Calculated properties

When La4Ir3 (R-3m) is calculated with DFT (r2SCAN), the number of 5d electrons per lanthanum atom in filled states is 2.1, the DOS-weighted average of E − E_F over occupied La 5d states is -2.65 eV, the number of 4f electrons per lanthanum atom in filled states is 0.2, the DOS-weighted average of E − E_F over occupied La 4f states is -2.19 eV, the number of 5d electrons per iridium atom in filled states is 8.0 and the DOS-weighted average of E − E_F over occupied Ir 5d states is -2.49 eV.
When MnV₂O₆ (manganese(II) metavanadate) (P3̄1m) is calculated with r²SCAN+U, the average electron effective mass is 4.60 mₑ.
We ran DFT (r2SCAN) on SeI₂ (selenium(II) iodide) (Fd3̄m) and found that its r2SCAN E_g w/o SOC is 0.13 eV.
We ran r²SCAN+rVV10 on Rb₂LiTiSb₂ (Ibam) and found that its Li quadrupolar coupling constant C_Q (absolute value) is 0.084 MHz, its highest nuclear quadrupole resonance frequency of lithium is 0.048 MHz, its main component V_zz of the EFG tensor at Ti is -2.64 ×10²¹ V/m², its η of the EFG at Ti is 0.81, its Ti quadrupolar coupling constant C_Q (absolute value) is 15.8 MHz and its highest nuclear quadrupole resonance frequency of titanium is 3.14 MHz.
We ran r²SCAN shifted to the HSE06 gap on Ca₅Ta₄O₁₅ (P3̄m1) and found that its threshold energy for direct absorption of 1 per micrometer is 5.21 eV, its calculated excess of the optical onset over the energy gap is 0.67 eV, its threshold energy for direct absorption of 10 per micrometer is 5.47 eV, its direct contribution to the absorption coefficient at 589 nm is 0.00 per μm and its η_max of an ideal 0.5 μm thick solar cell (direct transitions only) is 0.0 %.
We ran r²SCAN+rVV10 on Tl6SeBr2Cl2 (C2/m) and found that its mean Tl Bader volume is 31.5 Å³, its mean Se Bader volume is 33.3 Å³, its mean Br Bader volume is 36.3 Å³ and its mean Cl Bader volume is 29.0 Å³.
When KV3O6(SeO3)2 (P63) is calculated with DFT (r2SCAN), the in-plane (ab) hole effective mass is 3.2 mₑ.
When TiO₂ (titania) (Pnma) is calculated with DFT (r2SCAN), the density of states effective mass for electrons is 6.2 mₑ, the 300 K effective density of conduction-band states N_C is 3.8e+20 cm⁻³, the energy separation to the next conduction band is 0.00 eV, the hole mass is 3.6 mₑ, the DOS effective mass m*_DOS (holes) is 8.1 mₑ and the effective density of states in the valence band at 300 K is 5.7e+20 cm⁻³. In the lab, TiO2 (anatase, I41/amd) shows a hole mass of 0.8 m_e.